* 3C-SiC (space group F-43m), Sb substituting for Si, 1 in 27: DFT-LDA substitution energy 4.06 eV
* CdZn5S3Se3 (space group P3m1), neutral S-on-Se antisite (next to 3 Cd and 1 Zn), 36-atom cell: HSE06@PBE theoretical widest gap near the Fermi level 1.989 eV, theoretical gap between filled and empty levels 1.989 eV
* VSnS2Se2 (space group C2/m): vdW-DF2 theoretical band gap 0.00 eV
* Sr2HfTiO6 (space group I4/m): DFT (PBE) (remark: doubtful) hole mass (harmonic mean over directions) 1.701 m_e
* ordered Sc0.5In0.5N (space group P2/m): PET-MAD-S 1.6 (machine-learned potential) bulk modulus 193 GPa
* CoSO (space group P3m1): rev-vdW-DF2 density of states within about 0.2 eV of the Fermi level 0.994 states/eV per atom, mean Fermi velocity 1.949 10⁵ m/s
* TaWTe4 (space group P-6m2), Sb substituting for W, 1 in 4: r2SCAN meta-GGA (remark: doubtful) density of states within about 0.4 eV of the Fermi level 0.567 states/eV per atom
* ZrHfTiGeO8 (space group Pm): revPBE hole mass (harmonic mean over directions) 3.049 m_e
* V2CrTa3C6 (space group P-6): PET-OMat-S (machine-learned potential) volume 10.9 Å³/atom
* LaCl3 (space group P-3), Br substituting for Cl, 1 in 18: DFT (PBE) lattice constant a 7.657 Å, lattice constant c 4.386 Å, mean distance from the doped site to its 11 nearest neighbours 3.393 Å, change in volume per atom 0.975 %
* PbSi2C3 (space group Imm2), (100) surface, 4.9 Å film: PBE+D3 (remark: doubtful: it includes the strain energy of another functional's geometry) surface energy 2.02 J/m2
* Na2NBr (space group P-6m2): r2SCAN meta-GGA density of states within about 0.4 eV of the Fermi level 0.335 states/eV per atom
* L10 AuAg, (110) surface, 8.2 Å film: DFT (PBEsol) work function 4.51 eV
* ordered Ga0.5Al0.5P (space group P3m1): DFT (PBE) volume 20.9 Å³/atom
* InGa5Se3S3, isolated sheet: DFT (PBEsol) (remark: doubtful) ionization energy 5.96 eV
* TaVC (space group P3m1), (11-20) surface, 7.6 Å film: r2SCAN meta-GGA work function 3.57 eV